When hexagonal Zn2LiNaP2 (P63mc) is calculated with DFT (r2SCAN), the clamped-ion dielectric permittivity ε(∞) is 7.99.
We ran DFT (r2SCAN) on RbLiWO4 (P63) and found that its clamped-ion dielectric permittivity ε(∞) is 2.50, its min ω_opt(Γ) is 36 cm^-1 and its highest zone-centre vibrational frequency including the LO shift is 963 cm^-1.